zinc-blende cadmium monosulfide [F-43m], Ir_Cd center | r²SCAN (remark: this charge state isn't settled) | dNN(Ir–S) at q = +1: 2.30 Å | displacement of Ir from the lattice site in charge state +1: 0.02 Å